First-principles data

Task: estimate the HSE06 result for GaCuGe (110) in F-43m, #216 (8.2 Å slab).
Answer: density of states within about 0.2 eV of the Fermi energy 0.226 states/eV per atom

Q: What does HSE06 give for Ga3InLa4 (11-20) in R-3m, #166 (10.6 Å slab) (remark: doubtful: the cells may differ in a second way, such as a distortion that only some of them made, so their differences needn't come from the stated change)?
A: The density of states within about 0.2 eV of the Fermi energy is 0.524 states/eV per atom.

Task: estimate the HSE06 result for NiPd4Mg5 (101) in P4/mmm, #123 (11.8 Å slab) (remark: doubtful).
Answer: density of states within about 0.2 eV of the Fermi energy 0.324 states/eV per atom

Task: estimate the PBEsol result for Sn6Cu2Au3Co (100) in C2/m, #12 (19.4 Å slab).
Answer: density of states within about 0.2 eV of the Fermi energy 0.479 states/eV per atom

Task: estimate the WC result for GaCa2Si (110) in Amm2, #38 (8.9 Å slab).
Answer: density of states within about 0.2 eV of the Fermi energy 0.547 states/eV per atom

Q: What does PBEsol give for the (110) surface of ScTiCo2 in P4/mmm (4.2 Å film)?
A: The density of states within about 0.2 eV of the Fermi energy is 0.990 states/eV per atom and the largest single-site spin moment (m_max) is 0.000 Bohr magnetons.

Q: What does HSE06 give for Pd5Rh (101) in P4/mmm, #123 (5.3 Å slab)?
A: The density of states within about 0.2 eV of the Fermi energy is 0.946 states/eV per atom.

Q: What does LDA give for a nanosheet of BiZnCu in Cmcm, #63 (2L)?
A: The density of states within about 0.2 eV of the Fermi energy is 0.262 states/eV per atom.

Task: estimate the HSE06 result for ZrNaS2 (11-20) in R-3m, #166 (5.4 Å slab).
Answer: density of states within about 0.2 eV of the Fermi energy 0.121 states/eV per atom

Q: What does HSE06 give for a (001) film of PtPd3Ag2 (about 8 Å thick (on the ordered crystal's own axes), with Cd for the outermost Ag)?
A: The density of states within about 0.2 eV of the Fermi energy is 0.532 states/eV per atom.

Q: What does PBEsol give for the (001) surface of Ca2W2N5 in C2/m (22.8 Å film)?
A: The density of states within about 0.2 eV of the Fermi energy is 0.267 states/eV per atom.

Q: What does PBEsol give for MoNb (001) in Fd-3m, #227 (12.8 Å slab)?
A: The density of states within about 0.2 eV of the Fermi energy is 1.001 states/eV per atom.

Q: What does HSE06 give for ZrZn2Ge2 (001) in Cmcm, #63 (9.5 Å slab)?
A: The density of states within about 0.2 eV of the Fermi energy is 0.367 states/eV per atom.

Q: What does HSE06 give for the (001) surface of LaPdGe2 in Cmcm (8.8 Å film)?
A: The density of states within about 0.2 eV of the Fermi energy is 0.335 states/eV per atom.

Q: What does HSE06 give for the (110) surface of Fe4Pd5 in I4/mmm (11.3 Å film) (remark: doubtful: the cells may be in different spin or electronic states, so their differences needn't come from the stated change)?
A: The density of states within about 0.2 eV of the Fermi energy is 0.299 states/eV per atom, the near-EF spin polarization is -17.11 % and the largest single-site spin moment (m_max) is 3.565 Bohr magnetons.

Q: What does r²SCAN+SOC give for RuB (11-20) in P-6m2, #187 (5.7 Å slab)?
A: The density of states within about 0.2 eV of the Fermi energy is 0.535 states/eV per atom.

Q: What does PBEsol give for NiCo2Fe (11-20) in R3m, #160 (3.7 Å slab)?
A: The density of states within about 0.2 eV of the Fermi energy is 1.301 states/eV per atom, the near-EF spin polarization is -74.37 % and the largest single-site spin moment (m_max) is 2.915 Bohr magnetons.

Q: What does r2SCAN give for Ti3CN2 (100) in P4/nmm, #129 (4.5 Å slab)?
A: The density of states within about 0.2 eV of the Fermi energy is 0.389 states/eV per atom.

Q: What does r²SCAN+D3(BJ)-ATM give for In2VZr3C2 (11-20) in P3m1, #156 (4.9 Å slab)?
A: The density of states within about 0.2 eV of the Fermi energy is 0.690 states/eV per atom.

Q: What does r2SCAN give for Ta3Sc2C4 (001) in C2/m, #12 (13.7 Å slab)?
A: The density of states within about 0.2 eV of the Fermi energy is 0.322 states/eV per atom.

Q: What does HISS give for InPt2Gd in P63/mmc, #194?
A: The density of states within about 0.2 eV of the Fermi energy is 0.418 states/eV per atom, the near-EF spin polarization is 6.43 % and the largest single-site spin moment (m_max) is 7.128 Bohr magnetons.

Task: estimate the vdW-DF2 result for Mo5NbTa4 (110) in P4/mmm, #123 (6.8 Å slab) (remark: doubtful).
Answer: density of states within about 0.2 eV of the Fermi energy 1.145 states/eV per atom

Q: What does PBEsol give for a (100) film of Ru4Ni3 (about 8 Å thick ({221} on the underlying cubic axes), with Ir for the outermost Ru)?
A: The density of states within about 0.2 eV of the Fermi energy is 1.440 states/eV per atom.

Q: What does vdW-DF2 give for Au3Ni4 (100) in I4/mmm, #139 (4.1 Å slab)?
A: The density of states within about 0.2 eV of the Fermi energy is 1.010 states/eV per atom, the near-EF spin polarization is -65.09 % and the largest single-site spin moment (m_max) is 0.787 Bohr magnetons.